r2SCAN+D3(BJ) gives V2Se2BrCl (Pm) a net spin moment of 0.67 μ_B/atom.
HSE06 hybrid DFT gives Fe2MgO3 (C2/m) (P = 1.5 GPa) (remark: not the ground state; doubtful) a net spin moment of 0.00 μ_B/atom.
AK13 gives CuKCs2F6 (Fm-3m) a net spin moment of 0.20 μ_B/atom.
SOGGA11 gives Al6Ni2PtCoRu2 (I4mm) a net spin moment of 0.03 μ_B/atom.
r2SCAN meta-GGA predicts that Fe3VSe4 (P-43m) (remark: doubtful) has a net spin moment of 1.12 μ_B/atom.
DFT (PBEsol) predicts that Ti2Ta2CN3 (P3m1) has a net spin moment of 0.09 μ_B/atom.
optB88-vdW gives NiWO4 (P2/c) (+0.75% biaxial strain in the (010) plane) (remark: not the ground state) a net spin moment of 0.33 μ_B/atom.
r2SCAN meta-GGA predicts that NiPtCo2 (I4/mmm) ((100) plane strained biaxially by -3%) has a net spin moment of 1.27 μ_B/atom.
Experiment gives unstrained Ni3Pt (Cu3Au type, Pm-3m) a saturation moment per atom of 0.415 μB (0 K, ordered state). DFT-LDA predicts that L12 Ni3Pt (Pm-3m) ((001) plane strained biaxially by +1.5%, remaining dimensions unchanged) has a net spin moment of 0.59 μ_B/atom.
DFT (PBEsol) predicts that MnTa2 (I4/mcm) has a net spin moment of 0.07 μ_B/atom.
r2SCAN meta-GGA predicts that CrFe4Pt (F-43m) has a net spin moment of 2.56 μ_B/atom.
DFT (PBEsol) predicts that MnK2Cl4Br2 (I4/mmm) ((001) plane strained biaxially by +2.4%) has a net spin moment of 0.33 μ_B/atom.